DFT results

SCAN predicts that IrCu2 in P-3m1 (-4.5% biaxial strain in the (0001) plane) has a mean density of states in a window of roughly ±0.2 eV centred on E_F of 0.545 states/eV per atom.
GGA-PBEsol predicts that tetragonal ordered In0.75Ga0.25Se in I-42m (-0.75% uniaxial strain along [001]) has an E(ε) − E(0) of 0.336 meV atom⁻¹ and a uniaxial stress (tension positive) of -0.525 GPa.
rev-vdW-DF2 gives 3R-WS2 in R3m a volumetric mass density of 7.643 g/cm^3, an average distance from each atom to its closest neighbor of 2.416 Å, a lattice parameter a of 3.173 Å, a unit-cell parameter c of 18.54 Å and a shortest W nearest-neighbor distance of 2.416 Å. When it is measured, the density is 7.73 g/cm³ (3R) and a = 3.149, c = 18.434 Å (3R).
PBE+D3(BJ) gives tetragonal MgSrF4 in P4/mmm (remark: doubtful: it includes the strain energy of another functional's geometry) a ΔH_f of -3.6 eV/atom.